DFT results

formula & space group & system & functional & remark & result \\
\hline
HF adsorbed on Al-terminated D023-ZrAl3(110) & - & - & rev-vdW-DF2 & this method missed its lab check; some starts fell apart, so it may be short-lived & energy of adsorption (negative = exothermic) -0.29 eV \\
rutile GeO2 & P42/mnm & Cd substituting for Ge, charge 0, spin 1, about D2h symmetry, nucleus: Ge with 6 O at 1.84 to 1.93 Å, 2.94 Å from the atom with the most spin, mean of 2 alike & HSE & - & CQ(⁷³Ge) -27.0 MHz; EFG asymmetry parameter η 0.31; net unpaired spin inside the atomic Voronoi polyhedron -0.004 electrons; spin-up minus spin-down s occupation in the atom's PAW sphere -0.004 electrons; PAW-sphere p spin population of the atom -0.004 electrons; d-orbital spin population in the atom's PAW sphere 0.001 electrons \\
diethylzinc on clean Cu(110) & - & coverage 0.93 per nm², intact & rev-vdW-DF2 & the same calculation in r2SCAN+rVV10 missed its lab check & adsorption energy, defined as E(adsorbate/surface) − E(surface) − E(free adsorbate) -1.43 eV \\
am-Ga2O3 & - & O atom (neighbours Ga at 1.88 Å (which has 5 O), Ga at 1.89 Å (4 O), Ga at 1.95 Å (4 O); 2.91 Å from the defect) at an O vacancy (charge 0; the missing O was bonded to 3 Ga; nearest metals Ga at 2.1 Å, Ga at 2.1 Å, Ga at 2.3 Å, Ga at 3.0 Å and Ga at 3.2 Å) & HSE06 ΔSCF on r²SCAN geometries & not checked against measurements; a learned potential made the glass & O 1s XPS binding energy shift vs. the mean over O atoms in the defect-free film 0.54 eV \\
clean InAs(110) & - & neutral Sn atom on In's site, 1.57 nm² cell & RPBE//r²SCAN+rVV10 & r2SCAN+rVV10 missed its lab check; may include the trapping of the dopant's carrier & surface segregation energy from the 6th atomic layer, negative if favorable -0.37 eV; E_seg(6→2), negative = favourable 0.01 eV; E_seg(6→3), negative = favourable -0.05 eV; ΔE_seg (L6 → L4), <0 favourable -0.01 eV \\
orthorhombic antipolar HfO2 (space group No. 61, Pbca) containing uncompensated oxygen vacancies on 3.12% of the O sublattice & - & clamped to the polar phase's (111) plane at +2% biaxial strain, in its own lowest orientation, Hf32O62 cell & LDA & not checked against measurements & energy difference from the polar Pca2_1 film, E − E_film(Pca2_1) -11.9 meV per formula unit \\
hexagonal CdS & - & Au at an interstitial site, in the growth that favours it most, with chemical potentials relative to the elements of 0 eV for Au & r²SCAN+rVV10 with HSE06 band edges & a lower state may be missing; not checked against measurements & formation energy at the VBM for charge state +1 0.01 eV; formation energy at the VBM for charge state -1 4.45 eV; energy of defect formation with the Fermi level at the gap centre 1.12 eV \\
bare θ-TaN(0001), ending in Ta & - & surface Ta atom (bonded to 3 N, and to N and Si of the adsorbate; 0.1 Å above the adsorbate-free surface's top heavy atom) beside reacted SiMe2(NMe2)2 (split into C4H12NSi (on Ta) and C2H6N (on Ta)), coverage 1.12 per nm² & PBEsol ΔSCF on r²SCAN+rVV10 geometries & its lab check passed, but had no case like this; the surface is metastable, as it has a lower form; its calibration, in a metal, may not carry over; other products may be lower & Ta 4f7/2 binding energy (referenced to the Fermi level, calibrated to one measured line) 22.75 eV \\
amorphous TiB2 with one Ti atom replaced by Nb & - & mean over sites & RPBE on r²SCAN geometries & not checked against measurements; a learned potential made the glass; sites were chosen for an easy hop of the host's atom & E_bind to an adjacent Ti vacancy (> 0 for attraction) 0.05 eV; Em (hop into adjacent Ti vacancy) 2.15 eV; excess activation energy of vacancy-mediated hopping over Ti's own (hop barrier difference less vacancy binding) 0.43 eV \\
silver (111) surface, bare before adsorption, with 4.6 × 10¹⁴ Cl atoms/cm² adsorbed & - & 0.86 nm² cell & r²SCAN+rVV10 & - & average Bader charge of added Cl at an fcc hollow site, bonded to 3 Ag -0.52 e; average Cl-Ag bond length for added Cl at an fcc hollow site bonded to 3 Ag 2.612 angstrom \\
α-cristobalite SiO2(101) with 4.9 single silanols per nm² & - & band of the Si-O stretch of OH bonded to Si (one mode per cell) at the reacting site after the step O-SiMe3* + GaMe3 → O-GaMe2* + SiMe4 (earlier: SiMe3(NMe2) binds at O-H and loses NMe2 as HNMe2), 1.6 nm² cell & GGA-PBEsol & not checked against measurements; the product may have lower forms; rough, from few k-points & IIR per cell (in-plane, x + y) 240 km/mol \\
added Ti atom in a-Hf41Si11N48 & - & relaxed from the largest voids, mean over sites & RPBE on r²SCAN geometries & the same calculation in r2SCAN missed its lab check; a learned potential made the glass; some hops end in hardly any well; single hops understate the barrier to diffusion & min Em (single hop) 1.16 eV; dissolution energy at the saddle point of the lowest-barrier hop, relative to bulk Ti 1.19 eV \\